DFT results

Cd2Hg2S3Se [Pm] by PET-MAD-S 1.6 (machine-learned potential) → volume 27 Å³/atom